gas-phase dissociation SbH2(NEt2) → SbH2 + NEt2 by B2GP-PLYP-D3(BJ)//ωB97X-D3(BJ) (remark: not checked against measurements) -> bond dissociation energy at 0 K 2.02 eV
gas-phase dissociation Te(OH)(OtBu) → Te(OtBu) + OH by r²SCAN-D4//ωB97X-D3(BJ) (remark: not checked against measurements) -> bond dissociation energy at 0 K 2.77 eV
gas-phase dissociation Hf(iPr)(NMe2)3 → Hf(iPr)(NMe2)2 + NMe2 by B2GP-PLYP-D3(BJ)//ωB97X-D3(BJ) (remark: not checked against measurements) -> bond dissociation energy at 0 K 4.37 eV
gas-phase dissociation Zr(GeH3)(NMe2)3 → Zr(GeH3)(NMe2)2 + NMe2 by ωB97M-V//ωB97X-D3(BJ) (remark: not checked against measurements) -> bond dissociation energy at 0 K 4.04 eV